Computed values

Task: estimate the r²SCAN result for the 193Ir Mössbauer resonance in tetragonal Ag<sub>4</sub>IrY<sub>5</sub> (P4/mmm, #123).
Answer: Ir Mössbauer ΔE<sub>Q</sub> -0.22 mm/s

Q: What does HSE give for a Tl antisite on the Se site in monoclinic HfSe<sub>3</sub>Tl<sub>2</sub> (P2<sub>1</sub>/m, #11) (Wyck. 2e, frac. coords [0.45, 0.25, 0.29])?
A: The (3+/2+) thermodynamic transition level above the valence band edge is 0.27 eV, the (3+/2+) thermodynamic transition level below the conduction band edge is 0.76 eV, the (2+/+) thermodynamic transition level above the valence band edge is 0.55 eV and the (2+/+) thermodynamic transition level below the conduction band edge is 0.48 eV.

Task: estimate the r²SCAN+SOC result for orthorhombic CoMnNbPt (Pmmm, #47).
Answer: μ<sub>orb</sub> of Co (spins ∥ b) 0.032 μB and μ<sub>orb</sub> of Pt (spins ∥ b) 0.004 μB

Q: What does r²SCAN+SOC give for rhombohedral Co<sub>15</sub>Fe<sub>2</sub>Sc<sub>2</sub> (R-3m, #166)?
A: The orbital moment of Sc for c-axis magnetisation is -0.026 μB, the orbital moment of Fe for c-axis magnetisation is 0.065 μB, the Sc orbital magnetic moment (spin quantization axis along a) is -0.021 μB and the Fe orbital magnetic moment (spin quantization axis along a) is 0.060 μB.

Q: What does r²SCAN give for cubic MgPd<sub>6</sub>Pt (Fm-3m, #225)?
A: The lowest plasmon energy ħω_pl is 23.83 eV.

Task: estimate the r²SCAN result for orthorhombic Au<sub>2</sub>IrSc<sub>5</sub> (Pbam, #55).
Answer: iridium electric field gradient (V<sub>zz</sub>) 38.4 ×10²¹ V/m², EFG asymmetry parameter η at the Ir site 0.98, Ir quadrupolar coupling magnitude 758 MHz, highest Ir NQR frequency 436 MHz, gold electric field gradient (V<sub>zz</sub>) -30.3 ×10²¹ V/m² and EFG asymmetry parameter η at the Au site 0.67

Task: estimate the r²SCAN+SOC result for rhombohedral Co<sub>2</sub>FeHf (R-3m, #166).
Answer: magnetic anisotropy constant K -0.48 MJ/m³ and MAE -0.054 meV per magnetic atom

Task: estimate the r²SCAN result for monoclinic Ba<sub>3</sub>Ga<sub>4</sub>Sr<sub>7</sub> (C2/m, #12).
Answer: number of electrons outside the atoms per formula unit 0.20

Task: estimate the r²SCAN result for the Co interstitial in glassy Zn<sub>20</sub>Sn<sub>20</sub>O<sub>60</sub> (at.%) (average over sites) (remark: the same calculation in HSE06 failed its lab check; a learned potential made the glass; only 1 of 6 sites gave a value).
Answer: (2+/0) thermodynamic transition level above the valence band edge 2.16 eV

Task: estimate the r²SCAN with HSE06 band edges result for Cl incorporated on the O sublattice in monoclinic barium orthogermanate (Ba<sub>2</sub>GeO<sub>4</sub>) (P2<sub>1</sub>/c, #14) (Wyckoff site 4e at 0.3, 0.51, 0.07, growth conditions giving the lowest defect formation energy).
Answer: formation energy ΔE<sub>f</sub> with the Fermi level at the center of the bandgap 1.68 eV

Q: What does r²SCAN with HSE06 band edges give for Mn incorporated on the Ti sublattice in monoclinic N<sub>2</sub>O<sub>3</sub>Ti<sub>3</sub> (Cm, #8) (Wyck. 2a, frac. coords. 0.73 0 0.89) (remark: further charges may be stable)?
A: The (3+/+) thermodynamic transition level above the valence band edge is 0.76 eV.

Task: estimate the r²SCAN+rVV10 with HSE06 band edges result for the Fm-3m PbTe(100)/Fm-3m ScN(100) interface (remark: this method missed its lab check).
Answer: valence band offset ΔE<sub>v</sub> (positive if lower in ScN) -0.22 eV and conduction band offset ΔE<sub>c</sub> (positive if lower in ScN) -0.94 eV

Task: estimate the HSE06+SOC result for n-type conduction in tetragonal lanthanum copper oxyselenide (LaCuOSe) (P4/nmm, #129).
Answer: thermoelectric power (TEP) at 600 K with doping of 1e+18 per cubic centimetre -569 uV/K, thermoelectric power (TEP) at 600 K with doping of 1e+19 per cubic centimetre -372 uV/K, thermoelectric power (TEP) at 600 K with doping of 1e+20 per cubic centimetre -188 uV/K and thermoelectric power (TEP) at 600 K with doping of 1e+21 per cubic centimetre -91 uV/K

Q: What does r²SCAN+SOC give for ScMnSb2 (P4/nmm)?
A: The magnetic anisotropy constant K is 0.23 MJ/m³ and the MAE is 0.13 meV per magnetic atom.

Q: What does r²SCAN give for monoclinic Cu<sub>3</sub>PtZn (C2/m, #12)?
A: The platinum electric field gradient (V<sub>zz</sub>) is -3.83 ×10²¹ V/m² and the EFG asymmetry parameter η at the Pt site is 0.05.

Task: estimate the r²SCAN result for rhombohedral AgAu<sub>2</sub>La<sub>4</sub>Rh (R-3m, #166).
Answer: gold electric field gradient (V<sub>zz</sub>) 4.41 ×10²¹ V/m² and EFG asymmetry parameter η at the Au site 0.00